Q: What does RPBE give for an ordered substitutional alloy with Sn occupying 1/16 of the Ru sites in Ru (space group P6<sub>3</sub>/mmc) (P-6m2 Ru<sub>15</sub>Sn cell, zero net charge, [0001] tensile loading, transverse and shear stresses relaxed) (remark: not checked against measurements; earlier instabilities weren't tested; the pure host has one before its peak)?
A: The ideal tensile strength (first peak of the true stress) is 27.9 GPa, the engineering tensile strain at the peak stress is 12.5 % and the change in the ideal tensile strength from the pure host's is -30.1 %.